Within r²SCAN, an added Mg atom (bonded to 5 O at 1.92 to 2.38 Å; 3.2 Å into the monoclinic HfO2(010) from the electrode's outer plane) at Mg on Hf's site (3.2 Å into the monoclinic HfO2(010) from the electrode's outer plane) in a stack of monoclinic HfO2(010) between TiN(001) electrodes (remark: one small model of the interface; the stack has a lower, rebuilt form) is found to have a q_Bader(Mg) in the ground state of 1.77 e and an increase in electron population on the core-hole atom from states within about 1 eV of the Fermi energy of 0.01. The reaction Si-H + H2S → Si-SH + H2 of one molecule with one Si-H bond in hydrogenated amorphous silicon carbide (SiC:H) with 42% H (modelled as Si40C44H60) (at one 1.49 Å bond picked as typical, with the attacked Si bonded to 2 H and 2 C, and the leaving H to 1 Si) was studied in transition-state theory on r2SCAN+rVV10 (remark: not checked against measurements; the glass is a bond-switching model; no tunnelling or back reaction), where its log10 of the attempt frequency in s⁻¹ at 900 °C, including the zero-point energy factor equals 12.7. One impact of a neutral 25 eV Ne atom on p(2×2) asymmetric-dimer model of clean Si(100) (incident along the normal, on a line that passes 1.79 Å from Si at the top and 0.84 Å from Si 1.4 Å below the top, slab at 0 K, at the moment of the greatest force on the projectile) was studied in RPBE on r2SCAN geometries (remark: not checked against measurements; one trajectory, not a mean), where its potential energy relative to the slab at rest and the projectile at infinity equals 9.03 eV. Within transition-state theory on PBEsol, isolated Cr(ads) at step B (triangular microfacet) of Pd(111) (remark: the same calculation in r2SCAN+rVV10 missed its lab check on barriers; the adatom is metastable, as it's lower once it enters or rearranges the surface; the prefactor is assumed, and may be tenfold off) is found to have an exchange rate per path for step descent at 25 °C of 1.1e+10 s⁻¹, an exchange rate per path for step descent at 100 °C of 3.2e+10 s⁻¹ and an exchange rate per path for step descent at 250 °C of 1.1e+11 s⁻¹. a free-standing ZrO2 slab (parent phase: tetragonal P42/nmc, orientation: (001), cation layers: 6) (indexed on a 3.6 × 3.6 × 5.2 Å cell, with 1 × (O replaced by 2 F) on each face per 26 Å² cell) was studied in PBEsol on r2SCAN+rVV10 geometries (remark: not checked against measurements; the film left that phase as it relaxed, and what it became depends on the search; the bare film is only metastable), where its substitution energy per O replaced with 2 F, relative to the clean slab, with HF as reactant and H2O as by-product (negative if exothermic) equals -2.600 eV. Oxygen-site carbon paired with zirconium-site lanthanum in HZO (HfZrO4) [Pc] (polar orthorhombic phase, Hf and Zr in alternate (001) planes, charge 0, at a 3-fold site of O, C1 symmetry, local vibrational mode: the only one, mainly a stretch of O-C) was studied in r²SCAN (remark: its lab check passed, but had no case like this), where its change in harmonic wavenumber when the defect's carbon-12 atom is replaced by carbon-13 equals -22.0 cm^-1 and its ¹⁶O → ¹⁸O isotope shift of the harmonic frequency for an O atom 1.44 Å from the defect C atom equals -19.4 cm^-1. Within r2SCAN on r2SCAN+rVV10 geometries, a Zr atom (bonded to 4 Cl, and to 2 As and Ga of the surface) of intact adsorbed ZrCl4 on clean GaAs(110) (coverage 0.74 per nm²) is found to have a ground-state q_Bader(Zr) of 2.29 e. Within r²SCAN, an iron interstitial in sapphire (aluminium oxide) (net spin 2 μB at charge +2 and 3 μB at charge +1, in a metastable form at charge +2) (remark: a lower electronic state was found; such values missed their lab check) is found to have a spectral width of the emission at T = 0 K (e⁻ capture, initial q = +2) of 0.82 eV and a PL FWHM (0 K, hole capture, initial charge +1) of 0.78 eV. the pre-reaction complex of the gas-phase protolysis Ta(CH3)3Cl2 + CH3C(O)OH → Ta(CH3C(O)O)(CH3)3Cl + HCl (singlet) was studied in ωB97M-V//ωB97X-D3(BJ) (remark: not checked against measurements), where its H_rel (298 K, separated reactants as zero) equals -45.8 kJ mol⁻¹. An O vacancy holding one H (charge 0; as H on metal; the missing O was bonded to 1 In, 1 Ga and 1 Zn; nearest metals Ga at 1.9 Å, In at 2.0 Å, Zn at 2.3 Å, In at 2.8 Å and Ga at 3.0 Å) in In-Ga-Zn oxide (amorphous, 3:2:1 metal atomic ratio) was studied in HSE (remark: not checked against measurements; a learned potential made the glass; it may ionize in a larger cell), where its energy of charge state q minus the mean energy of states q−1 and q+1 (q is never stable when positive) equals 1.03 eV. Oxygen-site nitrogen paired with oxygen-site nitrogen in cassiterite (stannic oxide) (charge +2, spin 1, about C1 symmetry, nucleus: Sn with 5 O at 2.00 to 2.06 Å and 1 N at 2.26 Å, 3.17 Å from the atom with the most spin) was studied in PBEsol on HSE06 geometries (remark: the isotropic part lacks core polarization), where its a_iso(¹¹⁹Sn) equals -425 MHz and its ¹¹⁹Sn dipolar hyperfine coupling T (A∥ = a_iso + 2T) equals -18.6 MHz. Within HSE06-D3(BJ) on r2SCAN+rVV10 geometries, one F atom on freestanding graphene bearing a divacancy whose 4 pore-rim carbon atoms have been exchanged for O (remark: barely checked against measurements) is found to have an energy required to remove the atom from its most stable site to the free-atom state of 2.90 eV, an energy relative to ½ F2, at its deepest site of -2.14 eV and an energy of the deepest site relative to adsorption on the pristine sheet of -1.65 eV.